1. pseudomorphic Au on Al(110): r2SCAN+rVV10 biaxial misfit strain relative to the film's own fcc (110) plane (tensile positive) -2.7 %
2. Ru(0001) substrate with a pseudomorphic Co coating: r2SCAN+rVV10 ε = (a∥ − a0)/a0, with a0 from the film's own hcp (0001) 9.4 %
3. Nb(100) substrate with a pseudomorphic Rh coating: r2SCAN+rVV10 biaxial misfit strain relative to the film's own fcc (100) plane (tensile positive) 23.0 %, biaxial strain ε vs. bcc (100) at equal volume per atom (tensile > 0) 9.5 %
4. pseudomorphic Ir on monolayer MoS2: r2SCAN+rVV10 biaxial misfit strain relative to the film's own fcc (111) plane (tensile positive) 17.0 %
5. Pd grown pseudomorphically on the clean TaC(100) surface: r2SCAN+rVV10 biaxial misfit strain relative to the film's own fcc (100) plane (tensile positive) 14.5 %, biaxial strain ε vs. bcc (100) at equal volume per atom (tensile > 0) 2.0 %
6. Co grown pseudomorphically on the clean TiN(100) surface: r2SCAN+rVV10 biaxial strain ε vs. bcc (100) at equal volume per atom (tensile > 0) 8.2 %
7. Mo grown pseudomorphically on the clean TiC(100) surface: r2SCAN+rVV10 biaxial misfit strain relative to the film's own bcc (100) plane (tensile positive) -2.8 %
8. Os(0001) substrate with a pseudomorphic Zn coating: r2SCAN+rVV10 ε = (a∥ − a0)/a0, with a0 from the film's own hcp (0001) 5.2 %, misfit strain εm, fcc (111) reference at equal volume per atom (tensile positive) 0.4 %